First-principles data

a-Si₃N₄ with an areal density of 4.3 per nm² for NH₂ and 4.3 per nm² for NH, bis(ethylcyclopentadienyl)ruthenium adsorbed on a full inhibitor layer of HCOOH (bound by HCOOH + NH2* → CHO2* + NH3; 4.3 per nm²), less one molecule per cell,, 1.16 nm² cell; transition-state theory on optB88-vdW//r2SCAN+rVV10 (remark: not checked against measurements; crowded by its periodic images; one patch of a glass that a learned potential made; the slab has a lower form; with estimated vibrations); Arrhenius desorption activation energy of the intact molecule at 250 °C: 1.15 eV; 150 °C rate constant for desorption as the intact molecule, as log10(k/s⁻¹): 4.5; 250 °C rate constant for desorption as the intact molecule, as log10(k/s⁻¹): 7.1; 350 °C rate constant for desorption as the intact molecule, as log10(k/s⁻¹): 8.9
amorphous TiO2 with 4.1 OH per nm², HfCl4 adsorbed on a full inhibitor layer of butanethiol (bound by BuSH + OH* → C4H9S* + H2O; 2.7 per nm²), 1.46 nm² cell; transition-state theory on optB88-vdW//r2SCAN+rVV10 (remark: not checked against measurements; one patch of a glass that a learned potential made; with estimated vibrations); Arrhenius desorption activation energy of the intact molecule at 250 °C: 1.88 eV; 150 °C rate constant for desorption as the intact molecule, as log10(k/s⁻¹): -4.6; 250 °C rate constant for desorption as the intact molecule, as log10(k/s⁻¹): -0.3; 350 °C rate constant for desorption as the intact molecule, as log10(k/s⁻¹): 2.6
methylated amorphous SiO2 (a model of SiOCH), with 2.8 Si-CH3 and 1.4 OH per nm², bis(ethylcyclopentadienyl)ruthenium adsorbed on a full inhibitor layer of 1,3-diisopropylimidazol-2-ylidene (bound by IiPr + H* → C9H17N2*; 0.7 per nm²), 1.45 nm² cell; transition-state theory on ωB97M-V//r2SCAN+rVV10 (remark: not checked against measurements; one patch of a glass that a learned potential made; the slab may have a lower form; with estimated vibrations); Arrhenius desorption activation energy of the intact molecule at 250 °C: 0.85 eV; 150 °C rate constant for desorption as the intact molecule, as log10(k/s⁻¹): 8.1; 250 °C rate constant for desorption as the intact molecule, as log10(k/s⁻¹): 10.1; 350 °C rate constant for desorption as the intact molecule, as log10(k/s⁻¹): 11.4
a-Al₂O₃ (F coverage: 7.2 nm⁻²), (dimethylamino)trimethylsilane adsorbed, 1.11 nm² cell; transition-state theory on rev-vdW-DF2//r2SCAN+rVV10 (remark: not checked against measurements; one patch of a glass that a learned potential made; the slab has a lower form); Arrhenius desorption activation energy of the intact molecule at 250 °C: 1.60 eV; 150 °C rate constant for desorption as the intact molecule, as log10(k/s⁻¹): 0.7; 250 °C rate constant for desorption as the intact molecule, as log10(k/s⁻¹): 4.4; 350 °C rate constant for desorption as the intact molecule, as log10(k/s⁻¹): 6.8; 450 °C rate constant for desorption as the intact molecule, as log10(k/s⁻¹): 8.6
amorphous Si2N2O with 1.7 NH2, 3.4 OH and 3.4 NH per nm², Si2H6 adsorbed, 1.18 nm² cell; transition-state theory on HSE06-D3(BJ)//r2SCAN+rVV10 (remark: not checked against measurements; one patch of a glass that a learned potential made; the slab has a lower form); Arrhenius desorption activation energy of the intact molecule at 250 °C: 0.47 eV; 150 °C rate constant for desorption as the intact molecule, as log10(k/s⁻¹): 10.0; 250 °C rate constant for desorption as the intact molecule, as log10(k/s⁻¹): 11.1; 350 °C rate constant for desorption as the intact molecule, as log10(k/s⁻¹): 11.8; 450 °C rate constant for desorption as the intact molecule, as log10(k/s⁻¹): 12.3
clean Ru(0001) surface, tetrakis(dimethylamido)titanium adsorbed, 1.01 nm² cell; transition-state theory on r2SCAN+rVV10 (remark: crowded by its periodic images); Arrhenius desorption activation energy of the intact molecule at 250 °C: 3.72 eV; log10 of the frequency factor for molecular desorption in s⁻¹ at 250 °C: 23.8; 150 °C rate constant for desorption as the intact molecule, as log10(k/s⁻¹): -20.6; 250 °C rate constant for desorption as the intact molecule, as log10(k/s⁻¹): -12.1; 350 °C rate constant for desorption as the intact molecule, as log10(k/s⁻¹): -6.3; 450 °C rate constant for desorption as the intact molecule, as log10(k/s⁻¹): -2.2
bare TiN(100) slab, MoOCl4 adsorbed on a full inhibitor layer of butanethiol (bound by BuSH → C4H9S* + ½ H2; 5.6 per nm²), less one molecule per cell,, 1.78 nm² cell; transition-state theory on r2SCAN+rVV10 (remark: not checked against measurements; it binds more strongly between the inhibitors; rates may be too high at low temperature; the adsorbed precursor is ionized, so this holds only at about one per cell; the reference layer relaxed to a lower form; with estimated vibrations); Arrhenius desorption activation energy of the intact molecule at 400 °C: 1.20 eV; log10 of the frequency factor for molecular desorption in s⁻¹ at 400 °C: 16.6; 250 °C rate constant for desorption as the intact molecule, as log10(k/s⁻¹): 5.0; 400 °C rate constant for desorption as the intact molecule, as log10(k/s⁻¹): 7.6; 550 °C rate constant for desorption as the intact molecule, as log10(k/s⁻¹): 9.2
Co(0001) precovered with one monolayer of H in threefold fcc hollows, aniline adsorbed, 0.84 nm² cell; transition-state theory on r2SCAN+rVV10 (remark: not checked against measurements); Arrhenius desorption activation energy of the intact molecule at 250 °C: 0.61 eV; log10 of the frequency factor for molecular desorption in s⁻¹ at 250 °C: 16.6; 150 °C rate constant for desorption as the intact molecule, as log10(k/s⁻¹): 9.3; 250 °C rate constant for desorption as the intact molecule, as log10(k/s⁻¹): 10.8; 350 °C rate constant for desorption as the intact molecule, as log10(k/s⁻¹): 11.7; 450 °C rate constant for desorption as the intact molecule, as log10(k/s⁻¹): 12.3
a-HfO₂ with an OH site density of 6.7 sites/nm², tetrakis(ethylmethylamido)hafnium adsorbed on a full inhibitor layer of butanethiol (bound by BuSH + OH* → C4H9S* + H2O; 3.3 per nm²), less one molecule per cell,, 1.19 nm² cell; transition-state theory on ωB97M-V//r2SCAN+rVV10 (remark: not checked against measurements; one patch of a glass that a learned potential made; with estimated vibrations); Arrhenius desorption activation energy of the intact molecule at 250 °C: 1.20 eV; 150 °C rate constant for desorption as the intact molecule, as log10(k/s⁻¹): 6.1; 250 °C rate constant for desorption as the intact molecule, as log10(k/s⁻¹): 8.9; 350 °C rate constant for desorption as the intact molecule, as log10(k/s⁻¹): 10.7
clean Mo(110) surface, MoO2Cl2 adsorbed on a full inhibitor layer of chlorotrimethylsilane (bound by SiMe3Cl → SiC3H9* + Cl*; 2.0 per nm²), 1.54 nm² cell; transition-state theory on optB88-vdW//r2SCAN+rVV10 (remark: not checked against measurements; the inhibitors move aside, over an unknown barrier; with estimated vibrations); Arrhenius desorption activation energy of the intact molecule at 400 °C: 3.52 eV; 250 °C rate constant for desorption as the intact molecule, as log10(k/s⁻¹): -15.8; 400 °C rate constant for desorption as the intact molecule, as log10(k/s⁻¹): -8.2; 550 °C rate constant for desorption as the intact molecule, as log10(k/s⁻¹): -3.4
native oxide of molybdenum, modeled as amorphous MoO₃ with 4.1 OH per nm², RuO4 adsorbed, 1.46 nm² cell; transition-state theory on r2SCAN+rVV10 (remark: not checked against measurements; one patch of a glass that a learned potential made); Arrhenius desorption activation energy of the intact molecule at 250 °C: 0.47 eV; log10 of the frequency factor for molecular desorption in s⁻¹ at 250 °C: 15.6; 150 °C rate constant for desorption as the intact molecule, as log10(k/s⁻¹): 9.9; 250 °C rate constant for desorption as the intact molecule, as log10(k/s⁻¹): 11.0; 350 °C rate constant for desorption as the intact molecule, as log10(k/s⁻¹): 11.8; 450 °C rate constant for desorption as the intact molecule, as log10(k/s⁻¹): 12.3
bare NiAl(110) slab, tetrakis(dimethylamido)hafnium adsorbed, 0.92 nm² cell; transition-state theory on r2SCAN+rVV10 (remark: not checked against measurements; crowded by its periodic images); Arrhenius desorption activation energy of the intact molecule at 250 °C: 2.30 eV; log10 of the frequency factor for molecular desorption in s⁻¹ at 250 °C: 23.5; 150 °C rate constant for desorption as the intact molecule, as log10(k/s⁻¹): -3.9; 250 °C rate constant for desorption as the intact molecule, as log10(k/s⁻¹): 1.3; 350 °C rate constant for desorption as the intact molecule, as log10(k/s⁻¹): 4.9; 450 °C rate constant for desorption as the intact molecule, as log10(k/s⁻¹): 7.4
bare cubic TaN(100), distorted, HfI4 adsorbed, 1.54 nm² cell; transition-state theory on optB88-vdW//r2SCAN+rVV10 (remark: not checked against measurements; a structure isn't fully relaxed; its electronic state is in doubt; the ideal slab's distortion is peculiar to this cell); Arrhenius desorption activation energy of the intact molecule at 250 °C: 3.95 eV; 150 °C rate constant for desorption as the intact molecule, as log10(k/s⁻¹): -28.2; 250 °C rate constant for desorption as the intact molecule, as log10(k/s⁻¹): -19.2; 350 °C rate constant for desorption as the intact molecule, as log10(k/s⁻¹): -13.1; 450 °C rate constant for desorption as the intact molecule, as log10(k/s⁻¹): -8.7
clean W(110) surface, tetrakis(dimethylamido)hafnium adsorbed on a full inhibitor layer of methanethiol (bound by MeSH → CH3S* + ½ H2; 8.1 per nm²), 1.48 nm² cell; transition-state theory on r2SCAN+rVV10 (remark: not checked against measurements; with estimated vibrations); Arrhenius desorption activation energy of the intact molecule at 250 °C: 0.68 eV; log10 of the frequency factor for molecular desorption in s⁻¹ at 250 °C: 19.1; 150 °C rate constant for desorption as the intact molecule, as log10(k/s⁻¹): 10.9; 250 °C rate constant for desorption as the intact molecule, as log10(k/s⁻¹): 12.5
Cu2O(100) with 5.6 bridging OH per nm² (a model of copper's native oxide), (cyclopentadienyl)trimethoxohafnium adsorbed, 1.43 nm² cell; transition-state theory on optB88-vdW//r2SCAN+rVV10 (remark: not checked against measurements); Arrhenius desorption activation energy of the intact molecule at 250 °C: 1.13 eV; 150 °C rate constant for desorption as the intact molecule, as log10(k/s⁻¹): 8.1; 250 °C rate constant for desorption as the intact molecule, as log10(k/s⁻¹): 10.7; 350 °C rate constant for desorption as the intact molecule, as log10(k/s⁻¹): 12.4
hydroxylated (1̄11) surface of monoclinic ZrO₂, with 4.5 bridging OH groups per nm², HfCl4 adsorbed on a full inhibitor layer of butanal (bound by butanal + H* → C4H9O*; 3.0 per nm²), less one molecule per cell,, 1.33 nm² cell; transition-state theory on optB88-vdW//r2SCAN+rVV10 (remark: not checked against measurements; with estimated vibrations); Arrhenius desorption activation energy of the intact molecule at 250 °C: 2.58 eV; 150 °C rate constant for desorption as the intact molecule, as log10(k/s⁻¹): -13.5; 250 °C rate constant for desorption as the intact molecule, as log10(k/s⁻¹): -7.6; 350 °C rate constant for desorption as the intact molecule, as log10(k/s⁻¹): -3.6